NbV₂S₆ (P3̄1m); TM (remark: doubtful: it includes the strain energy of another functional's geometry); energy of mixing ΔE_mix (reference states: VS₂ and NbS₂, both in space group P3̄m1) 13.28 meV/atom